Computed values

At the RPBE ΔSCF on r2SCAN+rVV10 geometries level, a surface Ir atom (bonded to 9 Ir, and to Cl of the adsorbate; 1.2 Å below the adsorbate-free surface's top heavy atom; one of 3 alike) beside reacted SiCl4 (split into Cl3Si (on Ir and O) and Cl (on Ir)) on Ir(111)-(2×2) with 0.25 ML of O in fcc sites (coverage 0.98 per nm²) (remark: its lab check passed, but had no case like this; other products may be lower) shows an Ir 4f7/2 binding energy (referenced to the Fermi level, calibrated to one measured line) of 60.40 eV and a ΔBE(Ir 4f7/2) vs. the substrate peak of -0.41 eV.